Computed values

With DFT-r2SCAN, we obtain for Sn₂Te₅ [C2/m] (remark: without LO-TO splitting) a highest optical phonon frequency at Γ of 173 cm-1. Calculations on Sc₂Mn₂Ni₃Ru [Fmmm] with DFT-PBEsol yield a near-Fermi-level density of states (DOS, window half-width ≈ 0.2 eV) of 0.627 states/eV per atom, a DOS spin polarization near EF of -8.46 %, a Voigt–Reuss–Hill shear modulus of 58.96 GPa, an isotropic Young's modulus in the Voigt–Reuss–Hill (VRH) scheme of 156.3 GPa, a maximum spin magnetic moment on a single atom of 3.497 μ_B and a Poisson's ratio νH in the Hill approximation of 0.325. Calculations on NdFeSi₃ [I4mm] with DFT-PBEsol (remark: without LO-TO splitting) yield a highest optical phonon frequency at Γ of 424 cm-1. Calculations on SnMg₃SeTe₃ [Pmm2] with rMGGAC yield a theoretical electronic band gap of 1.14 eV.